| formula | system | theory | remark | net s spin on the atom (in its PAW sphere) [electrons] | net p spin on the atom (in its PAW sphere) [electrons] | net d spin on the atom (in its PAW sphere) [electrons] |
|---|---|---|---|---|---|---|
| low-density a-InGaZnO₄ model with ρ = 4.75 g·cm⁻³ | In atom (neighbours O at 2.04, 2.06, 2.13, 2.18 and 2.31 Å; nearest metal Ga at 2.92 Å; 4.5 Å from the defect) at an O vacancy (charge +1; the missing O was bonded to 1 In and 3 Zn; nearest metals In at 2.1 Å, Zn at 2.1 Å, Zn at 2.4 Å, Zn at 3.0 Å and Zn at 3.1 Å) | DFT (r2SCAN) | a learned potential made the glass; it may ionize in a larger cell; this form is never the stable one in HSE06 | 0.008 | 0.003 | 0.000 |